Simulation summary

HSE06 gives an atomically thin sheet of SbScSe2Te (remark: doubtful) an electron affinity of 3.90 eV.